When AB-type thermal ALD of CoSi2 (A = Co(acac)3, B = SiH2Cl2) on the Co,Si-terminated CoSi2(110) surface (doses: 10 Pa for 2 s then 100 Pa for 10 s, with 5 s purges, acac: acetylacetonate) is calculated with a mean-field microkinetic model on r2SCAN+rVV10//rev-vdW-DF2 (worse than guessing on published processes) (remark: this model missed its lab check; the model has no sink for the precursor's carbon, so any that stays limits growth; some by-products' volatility is assumed; saturation is unsure, as dense layers rebuild the surface; no growth of CoSi2, with solid C favoured; that may be false, as this functional puts deposition too far uphill), the net growth per cycle (GPC) of Co at 400 °C is 0.00 atoms/nm² and the net growth per cycle (GPC) of Si at 400 °C is 0.0054 atoms/nm².